compound  case  theory  N↑ − N↓ in the atom's Voronoi cell [electrons]
w-AlN  vacancy–Sc complex (Va_{N}–Sc_{Al}), charge 0, spin 1/2, about Cs symmetry, nucleus: Al with 3 N at 1.89 to 1.92 Å, 2.99 Å from the atom with the most spin, mean of 2 alike  DD-PBE0 on HSE06 geometries  0.160
hexagonal GaN  Tc replacing Ga, charge +2, spin 1, about C3v symmetry, nucleus: Tc with 4 N at 1.90 to 1.92 Å, part of the defect and with the most spin  DD-PBE0 on HSE06 geometries  1.415